Calculated properties

crystal, space group, system, theory, result, measured
chalcopyrite AgInS2, -, -, WC, B_0 66 GPa, bulk modulus 54.1 GPa (chalcopyrite)
Ti8N3O2, No. 12, -, PBEsol, shortest interatomic distance 2.052 Å, -
ScTiCu4Al2, Fddd, "Zr substituting for Sc, 1 in 4", r²SCAN+D3(BJ)+SOC, DOS within ~0.4 eV of E_F 0.319 states/eV per atom, -
Ag3MnP2O8, No. 2, "V_O⁰ (site 1 of 4), 42-atom supercell", r2SCAN, cell spin magnetic moment 12 Bohr magnetons; highest spin magnetic moment among all atomic sites 3.757 Bohr magnetons, -